Simulation summary

1. Co2Ni2Mn (R-3m): DFT (PBEsol) DOS within ~0.2 eV of E_F 1.629 states/eV per atom, spin polarization near E_F -24.77 %, largest atomic spin magnetic moment 0.854 μB
2. B1 indium(III) nitride: PBE+SOC calculated VBM–CBM gap 0.00 eV [expt.: InN (P63mc): band gap 0.67 eV]
3. Lu2SSe2 (P-6m2): HSE06@PBE calculated VBM–CBM gap 1.90 eV
4. HfVN2 (P4/mmm): DFT (r2SCAN) (remark: not the ground state) net magnetic moment μ 0.53 Bohr magnetons per atom